Simulation summary

rhombohedral InGaN2 (#160), biaxially strained by +2.25% in the (0001) plane, cell otherwise fixed by GGA-PBEsol -> ΔE vs. the undeformed cell 14.05 meV per atom, average in-plane normal stress (+ tensile, − compressive) 7.307 GPa
MoSSe, sheet, biaxial in-plane strain ε = -2% by PET-OMAD-S (machine-learned potential) -> ΔE vs. the undeformed cell 11.35 meV per atom, average in-plane stress (tensile positive) -3.242 N/m
tetragonal In2GaAs3 (#119), (001) biaxial strain, ε = -1.6% by GGA-PBE -> ΔE vs. the undeformed cell 3.861 meV per atom, average in-plane normal stress (+ tensile, − compressive) -1.336 GPa
trigonal InGaAs2 (#156), biaxially strained by -1.5% in the (0001) plane, cell otherwise fixed by GGA-PBE -> ΔE vs. the undeformed cell 5.210 meV per atom, average in-plane normal stress (+ tensile, − compressive) -2.087 GPa
cubic MnCoAlSi (#216), ε_[111] = +0.75%, uniaxial by PET-OMat-S (machine-learned potential) -> ΔE vs. the undeformed cell 0.504 meV per atom, stress along the uniaxial loading direction (positive for tension) 1.895 GPa
tetragonal BaNiS2 (#129), ε_[110] = -2%, uniaxial by GGA-PBEsol -> ΔE vs. the undeformed cell 4.141 meV per atom, stress along the uniaxial loading direction (positive for tension) -3.179 GPa
trigonal InAlN2 (#156), (0001) biaxial strain, ε = +1% by GGA-PBEsol -> ΔE vs. the undeformed cell 2.497 meV per atom, average in-plane normal stress (+ tensile, − compressive) 3.074 GPa
orthorhombic ScTaO4 (scandium tantalate) (#65), (001) biaxial strain, ε = +1.6% by MACE-MPA-0+D3(BJ) (machine-learned potential) -> ΔE vs. the undeformed cell 6.749 meV per atom, average in-plane normal stress (+ tensile, − compressive) 5.513 GPa
hexagonal Al4B4N4As3P (#187), (0001) biaxial strain, ε = +1.5% by r²SCAN+D3(BJ)-ATM -> ΔE vs. the undeformed cell 11.85 meV per atom, average in-plane normal stress (+ tensile, − compressive) 7.846 GPa
hexagonal lanthanum oxide, biaxially strained by +1.5% in the (10-10) plane, cell otherwise fixed by r²SCAN+D4 -> ΔE vs. the undeformed cell 5.209 meV per atom, average in-plane normal stress (+ tensile, − compressive) 3.672 GPa
Ga2AlAs3 (Imm2), +3% biaxial strain in the (001) plane by GFN1-xTB (tight binding) -> ΔE vs. the undeformed cell 9.477 meV per atom, average in-plane normal stress (+ tensile, − compressive) 2.081 GPa
HfTi3O8 (C222), +0.75% uniaxial strain along [100] by LDA -> ΔE vs. the undeformed cell 0.323 meV per atom, stress along the uniaxial loading direction (positive for tension) 1.193 GPa